{"compound": "FrCoS2", "space_group": "Immm, No. 71", "method": "r²SCAN+rVV10", "E_form [eV atom⁻¹]": -0.83}
{"compound": "Hf2Cd", "space_group": "I4/mmm, No. 139", "method": "r²SCAN", "E_form [eV atom⁻¹]": -0.09}
{"compound": "Ba4SbSe2Br", "space_group": "I4/mmm, No. 139", "method": "r²SCAN+rVV10", "E_form [eV atom⁻¹]": -2.08}
{"compound": "PdPt2AuO6", "space_group": "Cmmm, No. 65", "method": "r²SCAN", "E_form [eV atom⁻¹]": -0.47}
{"compound": "nissonite (Cu2Mg2(PO4)2(OH)2·5H2O)", "method": "r²SCAN+U+rVV10", "E_form [eV atom⁻¹]": -1.66}
{"compound": "Sc4IrSb", "space_group": "P21/m, No. 11", "method": "r²SCAN", "E_form [eV atom⁻¹]": -0.79}
{"compound": "LaAgNb2O7", "space_group": "I-4m2, No. 119", "method": "r²SCAN", "E_form [eV atom⁻¹]": -2.77}
{"compound": "ZrSi (zirconium monosilicide)", "space_group": "Pnma, No. 62", "method": "r²SCAN", "E_form [eV atom⁻¹]": -0.98, "experiment": "ZrSi (phase not stated): formation enthalpy = -154.9 kJ/mol"}
{"compound": "Bi2ZnTiO6 (bismuth zinc titanate)", "space_group": "I4mm, No. 107", "method": "r²SCAN", "E_form [eV atom⁻¹]": -1.94}
{"compound": "La3Co2Zn9", "space_group": "Immm, No. 71", "method": "r²SCAN", "E_form [eV atom⁻¹]": -0.24}
{"compound": "Mg3FePd12", "space_group": "P4/mmm, No. 123", "method": "r²SCAN", "E_form [eV atom⁻¹]": -0.38}
{"compound": "CaCuPtO4", "space_group": "C2/c", "method": "r²SCAN", "E_form [eV atom⁻¹]": -1.45}